Computed values

Q: What does HSE06 give for a vacant Te site in Ag$_2$CdSiTeSe$_3$ (No. 8)?
A: The (2+/0) defect level above the top of the valence band is 0.25 eV, the (2+/0) defect level below the bottom of the conduction band is 0.96 eV, the (0/1-) defect level above the top of the valence band is 1.08 eV, the (0/1-) defect level below the bottom of the conduction band is 0.13 eV, the (1-/2-) defect level above the top of the valence band is 1.17 eV and the (1-/2-) defect level below the bottom of the conduction band is 0.04 eV.

Q: What does HSE06 give for F on O's site in γ-Y2Si2O7 (P21/c) (site 4e at 0.29 0.55 0.14) (remark: further charges may be stable)?
A: The (1+/1-) defect level above the top of the valence band is 4.97 eV and the (1+/1-) defect level below the bottom of the conduction band is 1.75 eV.

Task: estimate the r²SCAN with HSE06 band edges result for C on As's site in wurtzite AlAs (P63mc).
Answer: (0/1-) defect level above the top of the valence band 0.09 eV and (0/1-) defect level below the bottom of the conduction band 2.30 eV

Task: estimate the HSE06 result for a defect pair of a vacant N site and In at the Ga position in wurtzite gallium nitride (No. 186).
Answer: (3+/2+) defect level above the top of the valence band 0.04 eV, (3+/2+) defect level below the bottom of the conduction band 3.16 eV, (2+/1+) defect level above the top of the valence band 0.07 eV, (2+/1+) defect level below the bottom of the conduction band 3.13 eV, (1+/0) defect level above the top of the valence band 3.04 eV and (1+/0) defect level below the bottom of the conduction band 0.16 eV

Task: estimate the r²SCAN with HSE06 band edges result for Ge at the P position in skutterudite iridium triphosphide.
Answer: (0/1-) defect level above the top of the valence band 0.01 eV and (0/1-) defect level below the bottom of the conduction band 0.71 eV

Q: What does HSE06 give for Ag on Sr's site in SrAgSF (P4/nmm) (remark: The perfect crystal gains by a distortion that a defect or a carrier set off in another calculation, so it is probably unstable at 0 K, and these numbers are for the undistorted form)?
A: The (0/1-) defect level above the top of the valence band is 0.05 eV and the (0/1-) defect level below the bottom of the conduction band is 2.27 eV.

Task: estimate the HSE06 result for N at the O position in rutile germanium dioxide (No. 136).
Answer: (0/1-) defect level above the top of the valence band 2.26 eV and (0/1-) defect level below the bottom of the conduction band 1.49 eV

Task: estimate the DD-RSH-CAM result for Se vacancy in CdZn4Se5 (I-4m2) (site 4f at 0 0.5 0.06) (remark: further charges may be stable).
Answer: (2+/0) defect level above the top of the valence band 1.28 eV and (2+/0) defect level below the bottom of the conduction band 1.42 eV

Task: estimate the r2SCAN result for a defect pair of a vacant O site and a vacant La site in hexagonal lanthanum oxide (No. 164).
Answer: (1-/2-) defect level above the top of the valence band 3.62 eV and (2-/3-) defect level above the top of the valence band 4.32 eV

Task: estimate the r²SCAN with HSE06 band edges result for Mg at the Sc position in ScGa$_7$N$_8$ (No. 8) (remark: further charges may be stable).
Answer: (0/1-) defect level above the top of the valence band 0.68 eV and (0/1-) defect level below the bottom of the conduction band 2.70 eV

Q: What does r²SCAN+rVV10 with HSE06 band edges give for a Se antisite on the In site in In$_2$GeSe (No. 122)?
A: The (1+/0) defect level above the top of the valence band is 0.04 eV, the (1+/0) defect level below the bottom of the conduction band is 0.45 eV, the (0/1-) defect level above the top of the valence band is 0.48 eV and the (0/1-) defect level below the bottom of the conduction band is 0.01 eV.

Task: estimate the r2SCAN result for a defect pair of a vacant O site and N at the O position in rutile tin dioxide (remark: N_O–v_O(+6) may not be converged; the host may rearrange around N_O–v_O(+6)).
Answer: (6+/2+) defect level above the top of the valence band -0.80 eV

Q: What does r²SCAN+rVV10 with HSE06 band edges give for In on Cd's site in Cd3Se2S (Cc) (site 4a at 0.0 0.24 0.51)?
A: The (1+/0) defect level above the top of the valence band is 1.67 eV and the (1+/0) defect level below the bottom of the conduction band is 0.02 eV.

Q: What does HSE06 give for Cr on Te's site in SrGeTeO6 (P312) (remark: further charges may be stable)?
A: The (2+/1+) defect level above the top of the valence band is 0.72 eV, the (2+/1+) defect level below the bottom of the conduction band is 4.41 eV, the (1+/0) defect level above the top of the valence band is 1.14 eV, the (1+/0) defect level below the bottom of the conduction band is 3.99 eV, the (0/1-) defect level above the top of the valence band is 1.94 eV and the (0/1-) defect level below the bottom of the conduction band is 3.19 eV.

Q: What does DD-RSH-CAM give for O vacancy in Pb(OH)I (Pnma)?
A: The (2+/0) defect level above the top of the valence band is 1.64 eV, the (2+/0) defect level below the bottom of the conduction band is 2.59 eV, the (0/2-) defect level above the top of the valence band is 3.71 eV and the (0/2-) defect level below the bottom of the conduction band is 0.52 eV.

Q: What does HSE06 give for a vacant Mg site in MgSnN$_2$ (magnesium tin nitride) (No. 122)?
A: The (3+/2+) defect level above the top of the valence band is 0.25 eV, the (3+/2+) defect level below the bottom of the conduction band is 1.93 eV, the (1-/2-) defect level above the top of the valence band is 1.71 eV and the (1-/2-) defect level below the bottom of the conduction band is 0.47 eV.